Simulation summary

non-crystalline Ga-Zn oxide of metal composition Ga:Zn = 1:2, O atom (neighbours Ga at 1.85 Å (which has 5 O), Zn at 1.89 Å (4 O), Ga at 1.90 Å (5 O); 3.61 Å from the defect) at interstitial H (charge -1; as H on metal; nearest metals Zn at 1.7 Å, Ga at 1.7 Å, Zn at 2.7 Å, Zn at 3.0 Å and Zn at 3.1 Å) | LAK on r2SCAN geometries (remark: such values missed their lab check; a learned potential made the glass; usually not the lowest form at this charge) | ¹⁷O quadrupolar coupling constant C_Q: 3.54 MHz | quadrupole asymmetry parameter η: 0.75
fluorine–oxygen-vacancy complex in the vicinity of the Si(001)–Si4O5N2 interface, d_int = 1.5 Å (in a-Si4O5N2, from interface #1) | r2SCAN (remark: one site in one model; the passivant doesn't stay bonded at the defect; its rebonding leaves an atom further out short of a bond; not checked against measurements) | F binding energy at fixed charge state q = 0 (free-atom reference, positive = bound): 4.06 eV
(La, Sc) co-substituted perovskite BaTiO3 (1 La on Ba sites and 1 Sc on Ti sites per 8 formula units), single SQS realization in space group R3m, no external stress, a ≤ b ≤ c in the pseudocubic frame | PBEsol (remark: the same calculation in r2SCAN+rVV10 missed its lab check; the cell is polar, so this may be a frozen ferroelectric's response) | frequency of the soft mode polarized along a: 68 1/cm | soft-mode frequency ω_s in the b direction: 68 1/cm | soft-mode frequency along the c axis: 68 1/cm | a-axis soft-mode contribution normalized to the a-axis ionic dielectric constant: 0.15 | relative contribution of the soft mode to the lattice dielectric constant along b: 0.15 | c-axis soft-mode contribution normalized to the c-axis ionic dielectric constant: 0.15
FeAl (space group Pm-3m), in shear on (112) along [-1-11], other stresses relaxed | r2SCAN (remark: a lower, probably false magnetic state was set aside; run without spin, though a magnetic state lies lower at the highest stress; past the first instability in r2SCAN) | shear stress (true) at 10.5% applied shear strain: 8.56 GPa | shear stress (true) at 14% applied shear strain: 10.9 GPa | shear stress (true) at 17.5% applied shear strain: 12.8 GPa | shear stress (true) at 21% applied shear strain: 14.5 GPa | shear stress (true) at 24.5% applied shear strain: 15.8 GPa | shear stress (true) at 25.6% applied shear strain: 15.9 GPa
interstitial O atom in the vicinity of the a-Al2O3/a-SiO2 interface, d = 2.7 Å from interface 1 into a-Al2O3, first shell: 1 Al / 1 Si (charge 0), 3 Al (charge -2) | TASK (remark: one site in one model; includes a wider rearrangement of the stack; the defect moves or rebonds away from this site; not converged with the cell's size; the same calculation in HSE06 missed its lab check) | Fermi level above the amorphous Al2O3 VBM at which charge states 0 and -2 have equal formation energy: 0.27 eV
a free-standing (-111) film of 6 cation layers cut from monoclinic (P21/c) Hf0.5Zr0.5O2, Hf and Zr in alternate planes, with 2 H2O taken up on each face, doped with 1 Sr for Hf and 1 O vacancy per 44 Å² cell, dopants in the second cation layer at the face with the higher vacuum level before doping | LDA on r2SCAN+rVV10 geometries (remark: not checked against measurements) | solution energy relative to rock-salt SrO and monoclinic HfO2: 1.218 eV per Sr
homogeneous gas-phase protolytic reaction between SiH2Cl2 and CH3SH producing SiH2ClSCH3 and HCl | transition-state theory with Eckart tunneling on CCSD(T)//ωB97X-D3(BJ) (remark: the same calculation in ωB97M-V missed its lab check on rates; part of the path wasn't followed, so the barrier may be higher) | log10 k_HPL at 100 °C (k in cm³/molecule/s): -29.4 | log10 k_HPL at 200 °C (k in cm³/molecule/s): -26.2 | log10 k_HPL at 300 °C (k in cm³/molecule/s): -24.0 | log10 k_HPL at 400 °C (k in cm³/molecule/s): -22.5
bare (100) facet of MgO, ligand transfer O* + WOF4 → O-WOF3* + F*, which hands F to a top Mg atom (originally bonded to 5 O), 1.41 nm² surface cell | ωB97M-V//r2SCAN+rVV10 (remark: not checked against measurements; a higher saddle may lie on the way; the saddle may be that of another motion) | activation energy from the adsorbed state: 2.50 eV | E_TS − E_separated reactants: -0.33 eV | reverse barrier: 0.05 eV
HfSiO4 glass, reaction Hf-O + HBr → Hf-Br + H-O of one molecule with one Hf-O bond, at one 2.01 Å bond picked for a low transition state, with the attacked Hf bonded to 6 O, and the leaving O to 1 Si and 1 Hf at an angle of 103° to the bond, in the product | r2SCAN+rVV10 (remark: a learned potential made the glass; other bonds change too; the molecule falls apart with no barrier; the attacked bond doesn't fully break) | atoms-in-molecules (AIM) charge on the Hf undergoing attack: 2.60 e | leaving O Bader charge: -1.46 e | Bader charge of the bromine from the molecule: -0.66 e | net atomic charge of the transferred H from Bader analysis: 0.67 e
the reaction SiF2I2* → SiFI2* + F* on Co/Si-terminated CoSi2(110) | harmonic transition-state theory on optB88-vdW//rev-vdW-DF2 (remark: the same calculation in rev-vdW-DF2 missed its lab check on barriers; the path may rise further; only an estimate, as no saddle converged) | log10 k_fwd (s⁻¹) at 200 °C: 11.3 | log10 k_fwd (s⁻¹) at 300 °C: 11.4 | log10 k_fwd (s⁻¹) at 400 °C: 11.5 | log10 of the reverse rate constant in s⁻¹ at 300 °C, per site at unit coverages: 4.6 | log10 of the reactive sticking probability at 300 °C: 0.0
θ-TaN(0001), with a full layer of NH in the places of the next N, band of the antisymmetric Ta-N stretch of NH bonded to three Ta (mixed with the skeletal bend at NH bonded to three Ta; the higher in wavenumber of 2 such; 7 modes per cell), cell area 0.9 nm² | PBEsol (remark: an idealized termination) | avg. bond length (stretching bonds): 2.093 Å
reaction SiH3N(CH3)2* → N(CH3)2* + SiH3* on Si-terminated PtSi(011) (axes b < a < c) precovered with 5.1 F per nm², surface cell area 1.58 nm² | r2SCAN+rVV10//rev-vdW-DF2 (remark: the same calculation in rev-vdW-DF2 missed its lab check on clean surfaces' barriers; the surface itself rearranges; the layer rearranges into a higher form than its reference, and a lower one may exist; any barrier to entering the layer is left out) | transition-state level on the energy profile, with the gas-phase reactant as zero: 0.10 eV
perovskite SrTiO3 with 4 Ba for Sr in 8 formula units, one quasi-random cell, (110) film clamped to the lattice of SrRuO3, space group Ama2, pseudocubic axes a ≤ b | PBEsol on r2SCAN+rVV10 geometries (remark: this method missed its lab check; functionals give different space groups; for one orientation of the dopants) | aa component of the electronic dielectric tensor: 6.10 | high-frequency relative permittivity ε_∞ in the b direction: 6.10 | optical-frequency dielectric constant for E ∥ c: 6.38
pre-reaction complex of the gas-phase ligand exchange Ti(CH3)2I2 + Al(CH3)3 → Ti(CH3)3I + Al(CH3)2I, S = 0 | ωB97X-D3(BJ) | S_rel (298 K, 1 bar, separated reactants as zero): -163.4 J/(mol K) | sum of Hirshfeld atomic charges Σq over the fragment from reactant 1: 0.23 e
product-side complex Pt(acac)Cl···SiCl3OC(CH3)(CHC(CH3)(O)) formed in the gas-phase ligand exchange of Pt(acac)2 with SiCl4, singlet; acac: acetylacetonate | ωB97X-D3(BJ) | Si-O internuclear distance for the bond formed in going from reactants to products: 1.77 Å | Mayer bond order of the Si–O bond formed in the reaction: 1.69
polar o-Hf0.5Zr0.5O2 with 6.25% of the cations replaced by Sn, film orientation (001), biaxial strain -2%, one Hf15Zr15Sn2O64 SQS, switching path: uniform, via tetragonal | r2SCAN (remark: the same calculation in r2SCAN+rVV10 missed its lab check; real films switch at far lower fields) | intrinsic E_c from the steepest slope of the path (forward): 14.2 MV/cm | intrinsic switching field from the maximum slope of the energy path, backward: 16.8 MV/cm
stibnite Sb2S3 (space group Pnma), interstitial Ru | DD-RSH-CAM (remark: a lower state may be missing; less sure for a partly filled d or f shell; a charge may not be stable; an unsure finite-size correction; this method missed its lab check) | (6+/3+) transition level above the valence band: 0.14 eV | (6+/3+) transition level below the conduction band: 1.67 eV
gas-phase abstraction reaction of O atoms with Zn(C2H5)2 to give Zn(CH3CH)(C2H5) and OH | ωB97X-D3(BJ) | ΔS‡(298 K, 1 bar) from separated reactants on the triplet surface: -107.6 J/(mol K) | zero-point correction to the triplet barrier height measured from the separated reactants: -16.3 kJ mol⁻¹
Ga2O3 in the amorphous phase, Ga atom (bonded to 4 O; 3.01 Å from the defect) at an O vacancy holding one H (charge +1; as H on metal; the missing O was bonded to 3 Ga; nearest metals Ga at 1.7 Å, Ga at 1.9 Å, Ga at 2.3 Å, Ga at 3.0 Å and Ga at 3.7 Å) | HSE06 on r2SCAN geometries (remark: such values missed their lab check; a learned potential made the glass) | C_Q (e²qQ/h) of ⁷¹Ga: 15.0 MHz
fluorinated m-HfO2(-111) slab with 18.3 F atoms per nm² of surface, Xe atom (bonded to 2 F) of intact adsorbed XeF2, surface coverage 0.76 nm⁻² | PBEsol ΔSCF on r2SCAN+rVV10 geometries (remark: its lab check passed, but had no case like this; the surface is metastable, as it has a lower form; a bond of the surface opens; less sure, as electrons probably drifted into a level that the hole pulls down) | Xe 3d5/2 binding energy (referenced to the vacuum level of the adsorbate-free surface, calibrated to one measured line): 679.42 eV
Cd single atom + V_S(top) + V_S(bottom), nearest pair, in free-standing 1T-SnS2 monolayer | r2SCAN+rVV10 (remark: not checked against measurements) | permeation barrier across the sheet, referenced to the landing site: 0.75 eV
monoclinic zirconia, Zr-site Sc adjacent to Zr-site Ta (Sc_Zr–Ta_Zr), spin-1/2 center with charge +1 and roughly C1 symmetry | HSE06 | summed spin population Σρ(O): 1.04 electrons | summed spin population Σρ(Sc): -0.01 electrons | summed spin population Σρ(Ta): 0.00 electrons | summed spin population Σρ(Zr): -0.03 electrons
aqueous-phase scission of the silicon–oxygen bond in Si(OSiH3)F2-OSiH3 (a molecular model for SiO2) by the HF2⁻ ion, 1 further explicit water, etchant at 1 mol/L, a second alternative to the lowest path found, associative path | DLPNO-CCSD(T)/CBS//B3LYP-D4 plus ωB97M-V/SMD solvation (remark: this method missed its lab check; with so few waters the barrier may be far off) | ΔG‡ at 25 °C (maximum rise in G from the reactants or any prior minimum): 54.3 kJ mol⁻¹
cubic BN (boron nitride) (space group F-43m), B-site Si (Si_B), charge 0, spin 1/2, about C3v symmetry, nucleus: N with 4 B at 1.55 to 1.57 Å, 3.94 Å from the atom with the most spin, mean of 3 alike | r2SCAN on HSE06 geometries (remark: this charge is never the stable one; the cell is far too small for this state) | quadrupolar coupling constant C_Q for nitrogen-14: -0.16 MHz | ∫(ρ↑ − ρ↓) dV over the atom's Voronoi cell: 0.005 electrons
O vacancy with 2 N in place of 2 O beside it near the interface of Al2SiO5 on GaN(0001), 0.8 Å from the Ga-face GaN (0001) interface (interface 1) into the amorphous Al2SiO5 | HISS (remark: one site in one model; involves a charge at which two N have bonded as N2 or its anion; the defect moves or rebonds away from this site; includes a wider rearrangement of the stack; an unsure charge correction; its depth differs with its charge; the same calculation in HSE06 missed its lab check) | (+3/0) charge transition level above the VBM of GaN: 2.03 eV
tetragonal ZnMgSe2 (space group P-4m2), Zn-site As (As_Zn), chemically ordered alloy | HSE06 | PL FWHM (300 K, hole capture, initial charge 0): 0.55 eV
Si dangling bond with two Si and one O back bonds near the Si(001)/Al2O3 interface, 0.6 Å into the Si from interface 2, the lower (001) face of Si against Al2O3, total charge 0, reaction: Si• + HCl → Si-Cl + H | HISS (remark: one path at one site in one model; the released atom ends up bonded, not free; an end point may not be fully relaxed; not checked against measurements) | reaction energy, ΔE: -1.33 eV
the reaction SiH2I2* → SiH2I* + I* on Ni/Si-terminated NiSi(111) precovered with 7.8 Ni per nm², 1.16 nm² cell | r2SCAN+rVV10//rev-vdW-DF2 (remark: not checked against measurements; the surface itself rearranges; an adsorbate has partly split; an adsorbed state may be short-lived; it may split as it lands; a bond is so stretched that an adsorbate may be little more than its pieces) | surface reaction energy ΔE, each adsorbate in its own cell: -0.38 eV
amorphous InGaZnO4 (cooled at 3 K/ps), O atom (bonded to 1 In and 3 Zn; 2.09 Å from the defect) at interstitial H (charge -1; as a hydroxyl; nearest metals Zn at 2.5 Å, In at 2.5 Å, Zn at 2.5 Å, In at 2.6 Å and Zn at 2.6 Å) | LAK on r2SCAN geometries (remark: such values missed their lab check; a learned potential made the glass; it may ionize in a larger cell; metals trap two of the electrons, and in HSE06 such forms are almost never as stable as charge +1; includes a lasting rearrangement of the glass) | ¹⁷O quadrupolar coupling constant C_Q: 2.23 MHz
amorphous indium gallium zinc oxide with an atomic ratio of In:Ga:Zn = 1:2:1, O atom (of a hydroxyl; neighbours Ga at 1.89 Å (which has 4 O), Ga at 1.97 Å (5 O); H at 0.984 Å; 0.98 Å from the defect) at interstitial H (charge +1; as a hydroxyl; nearest metals Ga at 2.3 Å, Ga at 2.4 Å, In at 2.8 Å, Ga at 2.9 Å and In at 3.0 Å) | r2SCAN (remark: such values missed their lab check; a learned potential made the glass; includes a lasting rearrangement of the glass) | ¹⁷O quadrupolar coupling constant C_Q: 7.89 MHz | quadrupole asymmetry parameter η: 0.32
freestanding (001)-oriented brookite (Pbca) TiO2 film 6 cation layers thick, both surfaces with 1 × (2 Cl in place of one O) per 50 Å² cell each, indexed to a 9.2 Å × 5.4 Å × 5.1 Å cell | r2SCAN+rVV10 (remark: not checked against measurements) | surface stress σ_s parallel to the 5.44 Å side of the cell (+ tensile, − compressive): -0.64 N/m | surface stress perpendicular to the 5.44 Å cell edge (tensile positive): -0.71 N/m | magnitude of the surface shear stress along the 5.44 Å cell edge: 0.91 N/m
cubic Si (silicon) (space group Fd-3m), vanadium interstitial at the 90° Shockley partial, Burgers vector 1/6⟨112⟩, line along ⟨110⟩, glide plane (111), core structure: glide set, with the single-period reconstruction, one defect per 15.4 Å of line | HSE06 on r2SCAN geometries (remark: not checked against measurements) | ground-state charge of the core-segregated defect with E_F at the middle of the band gap: 1 e | thermodynamically stable defect charge state in bulk, midgap Fermi level: 1 e | ε(+2/+1) − E_VBM,bulk at the core: 0.44 eV | ε(+1/0) − E_VBM,bulk at the core: 0.60 eV | ε(+2/+1) − E_VBM in the bulk: 0.44 eV | ε(+1/0) − E_VBM in the bulk: 1.00 eV